Calculated properties

Calculations on NbTi₃Si₄ (space group No. 47) (+2.4% biaxial strain in the (001) plane, other dimensions held) with PET-OMat-S (machine-learned potential) yield an E_strain of 14.79 meV per atom and a mean in-plane stress σ∥ (positive = tensile) of 6.069 GPa.

Calculations on TaMoC₂ (space group No. 166) (+2.4% biaxial strain in the (10-10) plane) with PET-OMat-S (machine-learned potential) yield an E_strain of 20.69 meV per atom and a mean in-plane stress σ∥ (positive = tensile) of 12.47 GPa.

Calculations on MnO₂ (manganese dioxide) (space group No. 102) (+2% biaxial strain in the (001) plane) with PET-OMat-S+D3(BJ) (machine-learned potential) yield an E_strain of 8.159 meV per atom and a mean in-plane stress σ∥ (positive = tensile) of 6.551 GPa.

Calculations on Zn₃S₂Se (space group No. 156) (-4.5% biaxial strain in the (0001) plane) with PBE+D3(BJ) yield an E_strain of 36.77 meV per atom and a mean in-plane stress σ∥ (positive = tensile) of -6.568 GPa.

Calculations on calomel (mercury(I) chloride) (-2% biaxial strain in the (100) plane) with rev-vdW-DF2 yield an E_strain of 2.565 meV per atom and a mean in-plane stress σ∥ (positive = tensile) of -0.731 GPa.

With PBE, we obtain for Ca₃ZnF₈ (space group No. 65) (-3.6% biaxial strain in the (100) plane, other dimensions held) an E_strain of 25.12 meV per atom and a mean in-plane stress σ∥ (positive = tensile) of -7.916 GPa.

With r2SCAN, we obtain for vacancy-ordered double perovskite potassium hexabromostannate (space group No. 225) (+1.6% biaxial strain in the (001) plane) an E_strain of 0.833 meV per atom and a mean in-plane stress σ∥ (positive = tensile) of 0.266 GPa.

With PET-OMAD-S (machine-learned potential), we obtain for vacancy-ordered double perovskite cesium tin(IV) chloride (space group No. 225) (-3% biaxial strain in the (110) plane, other dimensions held) an E_strain of 5.304 meV per atom and a mean in-plane stress σ∥ (positive = tensile) of -1.006 GPa.

With MACE-MPA-0+D3(BJ) (machine-learned potential), we obtain for H4SnN2F2 (space group C2/m) (+0.75% shear strain between [001] and [010]) an E_strain of -0.007 meV per atom and a tangential stress of -0.031 GPa.

Calculations on In₅GaSb₆ (space group No. 12) (+2.4% shear strain between [010] and [001]) with PBE yield an E_strain of 0.531 meV per atom and a tangential stress of 0.210 GPa.

With PBE, we obtain for In2AlSb2As (space group P3m1) (+2.4% biaxial strain in the (0001) plane) an E_strain of 10.39 meV per atom and a mean in-plane stress σ∥ (positive = tensile) of 2.087 GPa.

Calculations on Ge₂InSbTe₅ (space group No. 156) (-1.5% uniaxial strain along [1-100]) with rVV10 yield an E_strain of 0.882 meV per atom and an applied uniaxial stress (σ > 0 for tension) of -0.594 GPa.

With PET-MAD-S 1.6 (machine-learned potential), we obtain for GaAl₃O₆ (space group No. 146) (-0.75% biaxial strain in the (11-20) plane) an E_strain of 1.493 meV per atom and a mean in-plane stress σ∥ (positive = tensile) of -3.672 GPa.

Calculations on YSc₄GaN₆ (space group No. 65) (+1.6% biaxial strain in the (010) plane) with r2SCAN+rVV10 yield an E_strain of 7.130 meV per atom and a mean in-plane stress σ∥ (positive = tensile) of 5.891 GPa.

With RPBE, we obtain for a sheet of GaS (-1.2% biaxial strain in its plane) an E_strain of 2.882 meV per atom and a mean in-plane 2D stress (positive = tensile) of -1.163 N/m.

Calculations on a sheet of CdPSe3 (+1% biaxial strain in its plane) with PBEsol yield an E_strain of 1.343 meV per atom and a mean in-plane 2D stress (positive = tensile) of 0.661 N/m.